Simulation summary

formula, symmetry, theory, result, experimental value
La2Th4O11, Cm, DFT (r2SCAN), crystal density 8.44 g cm⁻³; signed distance to the hull of all other phases (positive above) 27 meV/atom; E_coh per atom 7.71 eV per atom, -
Ta2MoFe6, P63/mmc, DFT (r2SCAN), crystal density 10.98 g cm⁻³; signed distance to the hull of all other phases (positive above) 50 meV/atom; E_coh per atom 5.53 eV per atom; density of states at the Fermi energy 0.68 per eV per atom, -
TlFeTe2, C2/m, r²SCAN+rVV10, crystal density 6.96 g cm⁻³; E_coh per atom 3.26 eV per atom, -
RhPdSn, Pnma, DFT (r2SCAN), crystal density 11.19 g cm⁻³; signed distance to the hull of all other phases (positive above) -6 meV/atom; E_coh per atom 4.73 eV per atom; density of states at the Fermi energy 0.58 per eV per atom, -
Cr2GaC, R-3m, DFT (r2SCAN), crystal density 6.48 g cm⁻³; signed distance to the hull of all other phases (positive above) 21 meV/atom; E_coh per atom 4.44 eV per atom; density of states at the Fermi energy 0.42 per eV per atom, Cr2GaC (P63/mmc): density = 6.81 g/cm³ (theoretical density from lattice parameters)
LaMn₃Cr₄O₁₂, #204, DFT (r2SCAN), crystal density 5.79 g cm⁻³; signed distance to the hull of all other phases (positive above) -9 meV/atom; E_coh per atom 5.60 eV per atom, -
Bi₃GaSe₆, #62, r²SCAN+rVV10, crystal density 6.88 g cm⁻³; signed distance to the hull of all other phases (positive above) 12 meV/atom; E_coh per atom 3.18 eV per atom, -
Y₃RuSb₆, #4, r²SCAN+rVV10, crystal density 6.73 g cm⁻³; signed distance to the hull of all other phases (positive above) 70 meV/atom; E_coh per atom 4.51 eV per atom; density of states at the Fermi energy 0.10 per eV per atom, -